Relaxed structures from a DFT study of atomic O adsorbed on Ni-terminated δ-Ni2Si(100) (axes b < a < c) precovered with 15.3 Si per nm²

They can include metastable forms and reference structures, such as a clean host or a free molecule. Learned potentials proposed many of the starting structures, and made any amorphous part.

A slab (Ni48OSi40), relaxed in rev-vdW-DF2 with the first 32 atoms held:
89
Lattice="10.2355 0 0 -0.551 10.2207 0 0 0 22.5" pbc="T T F"
Ni 0.311 1.679 6
Ni 7.85 4.234 6
Ni 5.154 6.789 6
Ni 2.457 9.344 6
Ni 4.737 0.949 6.646
Ni 2.041 3.504 6.646
Ni 9.58 6.059 6.646
Ni 6.883 8.614 6.646
Si 9.008 0.055 6.872
Si 6.311 2.61 6.872
Si 3.615 5.165 6.872
Si 0.918 7.72 6.872
Si 2.542 1.332 7.232
Si -0.155 3.887 7.232
Si 7.384 6.443 7.232
Si 4.687 8.998 7.232
Ni 8.507 2.226 7.459
Ni 5.81 4.782 7.459
Ni 3.114 7.337 7.459
Ni 0.417 9.892 7.459
Ni 6.777 0.401 8.104
Ni 4.081 2.956 8.104
Ni 1.384 5.511 8.104
Ni 8.923 8.067 8.104
Ni 0.762 2.154 8.508
Ni 8.3 4.709 8.508
Ni 5.604 7.264 8.508
Ni 2.907 9.819 8.508
Ni 9.268 0.329 9.154
Ni 6.571 2.884 9.154
Ni 3.874 5.439 9.154
Ni 1.178 7.994 9.154
Si 5.004 1.23 9.304
Si 2.299 3.789 9.287
Si 9.854 6.346 9.346
Si 7.153 8.891 9.28
Si 8.783 2.488 9.703
Si 6.059 5.064 9.729
Si 3.363 7.625 9.703
Si 0.69 10.157 9.7
Ni 2.802 1.604 9.889
Ni 0.108 4.173 9.907
Ni 7.657 6.723 9.898
Ni 4.946 9.274 9.897
Ni 7.277 0.871 10.634
Ni 4.511 3.459 10.618
Ni 1.865 6.075 10.692
Ni 9.457 8.589 10.694
Ni 7.811 4.147 11.018
Ni 0.22 1.525 11.102
Ni 4.994 6.698 11.141
Ni 2.277 9.168 11.232
Ni 1.971 3.47 11.54
Ni 6.848 8.561 11.52
Ni 4.657 0.872 11.572
Ni 9.486 5.973 11.611
Si 6.222 2.498 11.901
Si 2.443 1.299 12.104
Si 9.992 3.772 12.126
Si 3.522 5.075 12.063
Si 7.273 6.368 12.112
Si 4.636 8.899 12.109
Si 8.372 10.186 12.099
Si 0.778 7.59 12.17
Ni 5.849 4.67 12.497
Ni 8.423 2.225 12.608
Ni 3.143 7.28 12.85
Ni 0.358 9.961 12.863
Ni 6.703 0.239 13.089
Ni 3.962 2.887 13.087
Ni 1.217 5.343 13.093
Ni 8.739 7.927 13.091
Si 2.452 9.355 13.678
Si 5.071 6.543 13.843
Si 0.135 1.63 13.897
Si 4.603 0.844 14.14
Si 1.843 3.301 14.131
Si 7.502 3.93 14.122
Si 9.213 5.7 14.184
Si 6.646 8.384 14.158
Si 1.831 6.986 14.689
Si 0.116 8.606 14.679
Si 7.847 1.601 14.799
Si 5.217 4.343 14.763
O 9.447 1.363 15.292
Si 3.717 2.654 15.523
Si 0.894 5.015 15.569
Si 8.437 7.566 15.568
Si 5.772 10.208 15.558

A slab (Ni48OSi40), relaxed in rev-vdW-DF2 with the first 32 atoms held:
89
Lattice="10.2355 0 0 -0.551 10.2207 0 0 0 22.5" pbc="T T F"
Ni 0.311 1.679 6
Ni 7.85 4.234 6
Ni 5.154 6.789 6
Ni 2.457 9.344 6
Ni 4.737 0.949 6.646
Ni 2.041 3.504 6.646
Ni 9.58 6.059 6.646
Ni 6.883 8.614 6.646
Si 9.008 0.055 6.872
Si 6.311 2.61 6.872
Si 3.615 5.165 6.872
Si 0.918 7.72 6.872
Si 2.542 1.332 7.232
Si -0.155 3.887 7.232
Si 7.384 6.443 7.232
Si 4.687 8.998 7.232
Ni 8.507 2.226 7.459
Ni 5.81 4.782 7.459
Ni 3.114 7.337 7.459
Ni 0.417 9.892 7.459
Ni 6.777 0.401 8.104
Ni 4.081 2.956 8.104
Ni 1.384 5.511 8.104
Ni 8.923 8.067 8.104
Ni 0.762 2.154 8.508
Ni 8.3 4.709 8.508
Ni 5.604 7.264 8.508
Ni 2.907 9.819 8.508
Ni 9.268 0.329 9.154
Ni 6.571 2.884 9.154
Ni 3.874 5.439 9.154
Ni 1.178 7.994 9.154
Si 5.003 1.225 9.342
Si 2.304 3.786 9.287
Si 9.847 6.343 9.32
Si 7.151 8.892 9.323
Si 8.786 2.481 9.723
Si 6.055 5.054 9.736
Si 3.367 7.627 9.709
Si 0.674 10.167 9.687
Ni 2.793 1.596 9.911
Ni 0.118 4.172 9.904
Ni 7.652 6.726 9.903
Ni 4.948 9.267 9.924
Ni 7.276 0.847 10.617
Ni 4.496 3.436 10.594
Ni 1.893 6.057 10.681
Ni 9.427 8.611 10.694
Ni 7.867 4.21 10.968
Ni 0.253 1.544 11.139
Ni 5.056 6.728 11.083
Ni 2.284 9.246 11.157
Ni 2.013 3.534 11.539
Ni 4.649 0.84 11.633
Ni 9.536 6.012 11.575
Ni 6.885 8.546 11.605
Si 6.21 2.474 11.863
Si 2.439 1.342 12.136
Si -0.18 3.834 12.143
Si 3.594 5.142 12.114
Si 7.303 6.366 12.134
Si 0.821 7.642 12.08
Si 8.384 10.206 12.107
Si 4.689 8.873 12.151
Ni 5.871 4.638 12.364
Ni 8.416 2.297 12.458
Ni 3.13 7.331 12.76
Ni 0.352 9.959 12.892
Ni 6.731 0.286 13.11
Ni 3.935 2.936 13.076
Ni 1.292 5.44 13.125
Ni 8.838 7.876 13.151
Si 2.504 9.432 13.584
Si 0.053 1.639 13.872
Si 7.487 4.004 14.036
Si 4.652 0.914 14.171
Si 1.79 3.328 14.158
Si 9.221 5.711 14.162
Si 6.639 8.387 14.201
Si 4.675 6.847 14.465
Si 5.17 4.481 14.591
Si 8.049 1.737 14.722
Si 0.233 8.61 14.736
Si 2.037 6.984 14.899
Si 6.512 0.109 15.536
Si 3.772 2.76 15.504
Si 0.84 5.061 15.552
Si 8.49 7.614 15.598
O 3.535 7.18 15.686

A slab (Ni48OSi40), relaxed in rev-vdW-DF2 with the first 32 atoms held:
89
Lattice="10.2355 0 0 -0.551 10.2207 0 0 0 22.5" pbc="T T F"
Ni 0.311 1.679 6
Ni 7.85 4.234 6
Ni 5.154 6.789 6
Ni 2.457 9.344 6
Ni 4.737 0.949 6.646
Ni 2.041 3.504 6.646
Ni 9.58 6.059 6.646
Ni 6.883 8.614 6.646
Si 9.008 0.055 6.872
Si 6.311 2.61 6.872
Si 3.615 5.165 6.872
Si 0.918 7.72 6.872
Si 2.542 1.332 7.232
Si -0.155 3.887 7.232
Si 7.384 6.443 7.232
Si 4.687 8.998 7.232
Ni 8.507 2.226 7.459
Ni 5.81 4.782 7.459
Ni 3.114 7.337 7.459
Ni 0.417 9.892 7.459
Ni 6.777 0.401 8.104
Ni 4.081 2.956 8.104
Ni 1.384 5.511 8.104
Ni 8.923 8.067 8.104
Ni 0.762 2.154 8.508
Ni 8.3 4.709 8.508
Ni 5.604 7.264 8.508
Ni 2.907 9.819 8.508
Ni 9.268 0.329 9.154
Ni 6.571 2.884 9.154
Ni 3.874 5.439 9.154
Ni 1.178 7.994 9.154
Si 4.995 1.23 9.32
Si 2.302 3.791 9.328
Si 9.851 6.338 9.324
Si 7.148 8.888 9.276
Si 8.769 2.493 9.723
Si 6.052 5.069 9.726
Si 3.375 7.612 9.683
Si 0.687 10.162 9.722
Ni 2.794 1.611 9.911
Ni 0.115 4.171 9.911
Ni 7.652 6.723 9.898
Ni 4.941 9.268 9.894
Ni 7.234 0.854 10.594
Ni 4.503 3.472 10.626
Ni 1.898 6.063 10.708
Ni 9.429 8.571 10.654
Ni 7.833 4.223 10.99
Ni 0.259 1.621 11.088
Ni 5.015 6.723 11.132
Ni 2.37 9.172 11.148
Ni 6.884 8.575 11.532
Ni 4.644 0.884 11.605
Ni 1.979 3.521 11.606
Ni 9.538 6.017 11.587
Si 6.213 2.507 11.875
Si 8.957 0.009 12.014
Si 2.433 1.354 12.136
Si 10.006 3.817 12.142
Si 3.555 5.103 12.093
Si 7.327 6.403 12.132
Si 0.829 7.629 12.097
Si 4.667 8.912 12.113
Ni 8.391 2.242 12.431
Ni 5.886 4.69 12.454
Ni 0.381 9.92 12.654
Ni 3.159 7.296 12.873
Ni 6.717 0.252 13.072
Ni 3.959 2.926 13.127
Ni 8.836 7.949 13.117
Ni 1.21 5.395 13.187
Si 2.479 9.425 13.57
Si 5.111 6.536 13.835
Si 7.692 3.837 14.05
Si 4.647 0.884 14.141
Si 6.683 8.359 14.094
Si 9.281 5.673 14.187
Si 0.063 0.925 14.408
Si 2.029 3.478 14.377
Si 8.033 1.507 14.671
Si 5.431 4.34 14.72
Si 1.816 7.198 14.705
O 0.962 2.241 14.792
Si 0.026 8.854 14.868
Si 8.42 7.498 15.518
Si 5.874 10.198 15.508
Si 3.967 2.737 15.602
Si 0.984 5.247 15.693

A slab (Ni48OSi40), relaxed in rev-vdW-DF2 with the first 32 atoms held:
89
Lattice="10.2355 0 0 -0.551 10.2207 0 0 0 22.5" pbc="T T F"
Ni 0.311 1.679 6
Ni 7.85 4.234 6
Ni 5.154 6.789 6
Ni 2.457 9.344 6
Ni 4.737 0.949 6.646
Ni 2.041 3.504 6.646
Ni 9.58 6.059 6.646
Ni 6.883 8.614 6.646
Si 9.008 0.055 6.872
Si 6.311 2.61 6.872
Si 3.615 5.165 6.872
Si 0.918 7.72 6.872
Si 2.542 1.332 7.232
Si -0.155 3.887 7.232
Si 7.384 6.443 7.232
Si 4.687 8.998 7.232
Ni 8.507 2.226 7.459
Ni 5.81 4.782 7.459
Ni 3.114 7.337 7.459
Ni 0.417 9.892 7.459
Ni 6.777 0.401 8.104
Ni 4.081 2.956 8.104
Ni 1.384 5.511 8.104
Ni 8.923 8.067 8.104
Ni 0.762 2.154 8.508
Ni 8.3 4.709 8.508
Ni 5.604 7.264 8.508
Ni 2.907 9.819 8.508
Ni 9.268 0.329 9.154
Ni 6.571 2.884 9.154
Ni 3.874 5.439 9.154
Ni 1.178 7.994 9.154
Si 5.003 1.23 9.305
Si 2.302 3.788 9.281
Si 9.851 6.348 9.345
Si 7.154 8.887 9.287
Si 8.776 2.49 9.729
Si 6.056 5.071 9.702
Si 3.364 7.623 9.7
Si 0.692 10.157 9.703
Ni 2.804 1.606 9.896
Ni 0.11 4.175 9.898
Ni 7.655 6.72 9.908
Ni 4.945 9.272 9.889
Ni 7.256 0.858 10.618
Ni 4.523 3.482 10.635
Ni 1.878 6.072 10.695
Ni 9.46 8.578 10.692
Ni 7.764 4.19 11.019
Ni 0.226 1.514 11.143
Ni 5.003 6.688 11.104
Ni 2.291 9.153 11.233
Ni 1.988 3.466 11.521
Ni 6.853 8.542 11.541
Ni 4.664 0.863 11.574
Ni 9.498 5.961 11.609
Si 6.204 2.514 11.901
Si 2.445 1.275 12.109
Si 10.011 3.773 12.111
Si 3.529 5.075 12.104
Si 7.273 6.347 12.127
Si 4.659 8.896 12.104
Si 8.371 10.177 12.066
Si 0.795 7.573 12.169
Ni 8.392 2.26 12.498
Ni 5.813 4.697 12.611
Ni 3.187 7.28 12.867
Ni 0.358 9.918 12.852
Ni 6.715 0.276 13.088
Ni 3.921 2.874 13.091
Ni 1.251 5.323 13.092
Ni 8.765 7.89 13.095
Si 2.467 9.339 13.676
Si 0.069 1.585 13.841
Si 5.114 6.61 13.902
Si 4.639 0.807 14.139
Si 7.566 3.871 14.12
Si 6.692 8.404 14.133
Si 1.821 3.257 14.157
Si 9.242 5.676 14.187
Si 1.847 6.967 14.683
Si 0.136 8.592 14.693
Si 8.098 1.61 14.762
Si 5.221 4.086 14.801
O 4.903 5.672 15.297
Si 6.493 0.021 15.524
Si 3.691 2.478 15.557
Si 0.911 4.998 15.57
Si 8.453 7.552 15.572
